* monoclinic HfO2, F–Lu defect pair (F_{O}–Lu_{Hf}), defect charge -1, S = 1/2, O position (3 × Hf, d_avg = 2.08 Å), ~C1 point symmetry: PBEsol on HSE06 geometries total net spin on fluorine atoms 0.01 electrons, total net spin on hafnium atoms 0.63 electrons, total net spin on lutetium atoms 0.00 electrons, total net spin on oxygen atoms 0.36 electrons
* HfZrO4 (Pc), F on O's site next to N on O's site, polar orthorhombic phase, Hf and Zr in alternate (001) planes, charge +1, spin 1/2, on the O site with 1 Hf and 2 Zr at a mean 2.11 Å and the O site with 2 Hf and 1 Zr at a mean 2.11 Å, about C1 symmetry: DD-PBE0 on HSE06 geometries (remark: this charge is never the stable one) total net spin on fluorine atoms 0.00 electrons, total net spin on hafnium atoms -0.01 electrons, total net spin on nitrogen atoms 0.83 electrons, total net spin on oxygen atoms 0.18 electrons, total net spin on zirconium atoms -0.01 electrons
* cubic Y2O3 (Ia-3, #206), F–N defect pair (F_{O}–N_{O}), q = -1, S = 1/2, approximately C1 symmetry: DD-PBE0 on HSE06 geometries (remark: this charge is never the stable one) total net spin on fluorine atoms 0.10 electrons, total net spin on nitrogen atoms 0.00 electrons, total net spin on oxygen atoms 0.34 electrons, total net spin on yttrium atoms 0.56 electrons
* hafnon (HfSiO4), F–H defect pair (F_{O}–H_{i}), q = +1, S = 1/2, approximately C1 symmetry: PBEsol on HSE06 geometries (remark: this charge is never the stable one) total net spin on fluorine atoms 0.06 electrons, total net spin on hydrogen atoms 0.58 electrons, total net spin on hafnium atoms 0.02 electrons, total net spin on oxygen atoms 0.32 electrons, total net spin on silicon atoms 0.02 electrons
* rutile GeO2, F–vacancy defect pair (F_{O}–Vac_{O}), q = 0, S = 1/2, approximately C_2v symmetry: PBEsol on HSE06 geometries total net spin on fluorine atoms 0.04 electrons, total net spin on germanium atoms 0.54 electrons, total net spin on oxygen atoms 0.43 electrons